Compound	Space group	Case	Functional	Result
Sr<sub>3</sub>In	Fm-3m	-	PET-MAD-S 1.6 (machine-learned potential)	bulk elastic modulus 20 GPa
YCoNi4	Cmmm	-	MACE-MPA-0 (machine-learned potential)	bulk elastic modulus 144 GPa
TaNbMo<sub>2</sub>O<sub>11</sub>	R3m	-	HSE06@PBE	theoretical VBM–CBM gap 4.2 eV
B2 CoAl	Pm-3m	(110) surface, 4.0 Å film	RPBE	density of states within about 0.2 eV of the Fermi energy 1.380 states/eV per atom